Calculated properties

## HfTi7Si8 (Fmmm, no. 69), neutral vacancy on the Si sublattice (site 2 of 2), 32-atom cell
SCAN results
density of states within about 0.4 eV of the Fermi level: 0.609 states/eV per atom

## HfZr5N6 (C2/m, no. 12), C atom occupying a N lattice site (next to 6 Zr), 16.7% C
r2SCAN+rVV10 results
density of states within about 0.4 eV of the Fermi level: 0.288 states/eV per atom

## NbMo3S8 (P-6m2, no. 187), neutral vacancy on the S sublattice (site 4 of 4), 36-atom cell
GFN1-xTB (tight binding) results
remark: doubtful: it relaxed to a cell whose proportions differ from the given one's by over 8%
density of states within about 0.4 eV of the Fermi level: 0.297 states/eV per atom

## MgRuSn4 (I4/mcm, no. 140), Ag atom occupying a Mg lattice site, 1 in 4
rVV10 results
density of states within about 0.4 eV of the Fermi level: 0.245 states/eV per atom

## LaSbTe (P4/nmm), neutral Te vacancy, 24-atom cell
revTPSS results
remark: doubtful
density of states within about 0.4 eV of the Fermi level: 0.284 states/eV per atom

## Zr2TiPtSi4 (Pm, no. 6), Zn atom occupying a Si lattice site (next to 2 Si, 2 Ti and 3 Zr), 12.5% Zn
DFT (PBE) results
density of states within about 0.4 eV of the Fermi level: 0.484 states/eV per atom

## HfZrS3Te (P3m1, no. 156), As atom occupying a S lattice site (site 3 of 3), 8.33% As
rev-vdW-DF2 results
density of states within about 0.4 eV of the Fermi level: 0.240 states/eV per atom

## MoTaS4 (P-6m2), As substituting for S (next to 3 Ta), 1 in 16
PBE+D3(BJ) results
density of states within about 0.4 eV of the Fermi level: 0.367 states/eV per atom

## TiMoSe2Te2 (P3m1, no. 156)
r2SCAN meta-GGA results
density of states within about 0.4 eV of the Fermi level: 0.304 states/eV per atom

## HfZrB4 (Immm, no. 71)
DFT-LDA results
density of states within about 0.4 eV of the Fermi level: 0.096 states/eV per atom

## Sn3SiGe4 (P-43m, no. 215)
DFT-LDA results
density of states within about 0.4 eV of the Fermi level: 0.074 states/eV per atom

## CoNiSi4 (P4/nmm, no. 129), In atom occupying a Si lattice site (next to 4 Co), 1 in 32
DFT-LDA results
density of states within about 0.4 eV of the Fermi level: 0.210 states/eV per atom

## In4AsN2Sb (Pmm2, no. 25)
PBEsol+D3(BJ) results
density of states within about 0.4 eV of the Fermi level: 0.277 states/eV per atom

## LaB5C (P4mm), N substituting for C, 1 in 4
DFT-LDA results
density of states within about 0.4 eV of the Fermi level: 0.248 states/eV per atom

## SrCaCu2O4 (P4/mmm, no. 123), neutral vacancy on the Cu sublattice, 32-atom cell
DFT (PBE) results
remark: doubtful
density of states within about 0.4 eV of the Fermi level: 0.244 states/eV per atom

## Lu3ScS4 (Pm-3m, no. 221)
PW91 results
density of states within about 0.4 eV of the Fermi level: 0.484 states/eV per atom

## GeSi3 (C2), Sb substituting for Ge, 12.5% Sb
DFT (PBEsol) results
density of states within about 0.4 eV of the Fermi level: 0.197 states/eV per atom

## PtNiCuAl3 (R3m, no. 160)
DFT (PBEsol) results
density of states within about 0.4 eV of the Fermi level: 0.499 states/eV per atom

## LiCdC12 (P6/mmm), Hg substituting for Cd, 1 in 4
vdW-DF-cx results
density of states within about 0.4 eV of the Fermi level: 0.127 states/eV per atom

## TaVN2 (Cm, no. 8)
WC results
remark: doubtful
density of states within about 0.4 eV of the Fermi level: 0.243 states/eV per atom

## ZrMoSe4 (P-6m2, no. 187), neutral interstitial O atom, 24-atom cell
DFT (PBE) results
density of states within about 0.4 eV of the Fermi level: 0.157 states/eV per atom

## Hf2ZrS5Te (P3m1), neutral H interstitial, 36-atom cell
DFT-LDA results
density of states within about 0.4 eV of the Fermi level: 0.174 states/eV per atom

## Hf2NbN3 (Immm, no. 71), neutral vacancy on the N sublattice (site 2 of 2), 30-atom cell
DFT (PBEsol) results
density of states within about 0.4 eV of the Fermi level: 0.363 states/eV per atom

## TiSi (titanium monosilicide) (Cmmm, no. 65), Ge atom occupying a Si lattice site, 25% Ge
DFT (PBEsol) results
density of states within about 0.4 eV of the Fermi level: 0.613 states/eV per atom